Simulation summary

gallium zinc oxide (amorphous, 1 Ga per 2 Zn), Zn atom (bonded to 4 O; 3.02 Å from the defect) at interstitial H (charge +1; as a hydroxyl; nearest metals Ga at 2.4 Å, Zn at 2.4 Å, Zn at 2.5 Å, Zn at 2.9 Å and Zn at 3.0 Å) / r2SCAN (remark: not checked against measurements; a learned potential made the glass; includes a lasting rearrangement of the glass; without the cell's charged background, about 0.2 eV higher per unit of positive charge; with the core hole its sign may differ) / initial-state Zn 1s binding-energy shift (relative to its element's mean in the defect-free film): 0.10 eV / initial-state Zn 1s binding-energy shift (relative to the same atom without the defect): 0.17 eV
gallium zinc oxide (amorphous, 1 Ga per 1 Zn), Zn atom (with a share of the trapped electrons; neighbours O at 1.92, 1.96 and 2.11 Å; nearest metal Ga at 2.42 Å; 2.41 Å from the defect) at interstitial H (charge -1; as a hydroxyl; nearest metals Zn at 2.4 Å, Zn at 2.5 Å, Ga at 2.6 Å, Ga at 2.7 Å and Zn at 2.7 Å) / r2SCAN (remark: not checked against measurements; a learned potential made the glass; metals trap two of the electrons; includes a lasting rearrangement of the glass; without the cell's charged background, about 0.2 eV higher per unit of positive charge; with the core hole its sign may differ) / initial-state Zn 1s binding-energy shift (relative to its element's mean in the defect-free film): 0.26 eV / initial-state Zn 1s binding-energy shift (relative to the same atom without the defect): -0.08 eV
amorphous In-Zn oxide (In:Zn = 1:2), Zn atom (bonded to 5 O; to 4 O without the defect; 3.73 Å from the defect) at interstitial H (charge -1; as a hydroxyl; nearest metals Zn at 2.4 Å, Zn at 2.4 Å, Zn at 2.4 Å, Zn at 2.4 Å and In at 2.5 Å) / r2SCAN (remark: not checked against measurements; a learned potential made the glass; it may ionize in a larger cell; metals trap two of the electrons, and in HSE06 such forms are almost never as stable as charge +1; without the cell's charged background, about 0.2 eV higher per unit of positive charge; with the core hole its sign may differ) / initial-state Zn 1s binding-energy shift (relative to its element's mean in the defect-free film): -0.04 eV / initial-state Zn 1s binding-energy shift (relative to the same atom without the defect): -0.24 eV
gallium zinc oxide (amorphous, 5 Ga per 1 Zn), Zn atom (bonded to 4 O and 1 H; to 4 O without the defect; 2.15 Å from the defect) at an O vacancy with one H 3.9 Å away (charge -1; as H on metal; the missing O was bonded to 2 Ga and 2 Zn; the metals nearest to the vacant site are Ga at 1.4 Å, Ga at 1.7 Å, Ga at 2.1 Å, Ga at 3.0 Å and Ga at 3.6 Å) / r2SCAN (remark: not checked against measurements; a learned potential made the glass; metals trap two of the electrons; without the cell's charged background, about 0.2 eV higher per unit of positive charge; with the core hole its sign may differ) / initial-state Zn 1s binding-energy shift (relative to its element's mean in the defect-free film): -0.61 eV / initial-state Zn 1s binding-energy shift (relative to the same atom without the defect): -0.31 eV
amorphous In-Ga-Zn oxide (In:Ga:Zn = 2:3:1), Zn atom (bonded to 5 O; to 4 O without the defect; 2.42 Å from the defect) at interstitial H (charge -1; as a hydroxyl; nearest metals Zn at 2.3 Å, Zn at 2.4 Å, Ga at 2.5 Å, Ga at 2.6 Å and Zn at 2.7 Å) / r2SCAN (remark: not checked against measurements; a learned potential made the glass; metals trap two of the electrons, and in HSE06 such forms are almost never as stable as charge +1; without the cell's charged background, about 0.2 eV higher per unit of positive charge; with the core hole its sign may differ) / initial-state Zn 1s binding-energy shift (relative to its element's mean in the defect-free film): -0.29 eV / initial-state Zn 1s binding-energy shift (relative to the same atom without the defect): -0.38 eV
amorphous In-Ga-Zn-O (In:Ga:Zn = 5:1:6), Zn atom (bonded to 4 O; 3.74 Å from the defect) at two interstitial H from a split H2 (charge 0; as one H on metal and a hydroxyl; the metals nearest to either H are Zn at 1.7 Å, Zn at 1.8 Å, In at 2.7 Å, Zn at 2.7 Å and Zn at 2.7 Å) / r2SCAN (remark: not checked against measurements; a learned potential made the glass; with the core hole its sign may differ) / initial-state Zn 1s binding-energy shift (relative to its element's mean in the defect-free film): 0.13 eV / initial-state Zn 1s binding-energy shift (relative to the same atom without the defect): 0.22 eV
InGaZnO$_4$ quenched into the amorphous state at 3 K ps⁻¹, Zn atom (with a share of the trapped electrons; neighbours O at 2.06 and 2.08 Å; nearest metal Zn at 2.53 Å; 1.34 Å from the defect) at an O vacancy with one H 3.4 Å away (charge -1; as H on metal; the missing O was bonded to 2 Ga and 2 Zn; the metals nearest to the vacant site are Zn at 1.3 Å, Zn at 1.6 Å, Ga at 2.3 Å, In at 2.8 Å and Ga at 3.2 Å) / r2SCAN (remark: not checked against measurements; a learned potential made the glass; it may ionize in a larger cell; metals trap two of the electrons, and in HSE06 such forms are almost never as stable as charge +1; without the cell's charged background, about 0.2 eV higher per unit of positive charge; with the core hole its sign may differ) / initial-state Zn 1s binding-energy shift (relative to its element's mean in the defect-free film): 0.76 eV / initial-state Zn 1s binding-energy shift (relative to the same atom without the defect): 0.48 eV
indium zinc oxide (amorphous, 1 In per 5 Zn), Zn atom (bonded to 4 O; 3.66 Å from the defect) (the higher in shift of 2 such) at an O vacancy holding one H (charge -1; as H on metal; the missing O was bonded to 1 In and 3 Zn; nearest metals Zn at 1.9 Å, Zn at 2.0 Å, Zn at 2.1 Å, In at 2.6 Å and Zn at 3.1 Å) / r2SCAN (remark: not checked against measurements; a learned potential made the glass; metals trap two of the electrons, and in HSE06 such forms are almost never as stable as charge +1; without the cell's charged background, about 0.2 eV higher per unit of positive charge; with the core hole its sign may differ) / initial-state Zn 1s binding-energy shift (relative to its element's mean in the defect-free film): 0.03 eV / initial-state Zn 1s binding-energy shift (relative to the same atom without the defect): 0.18 eV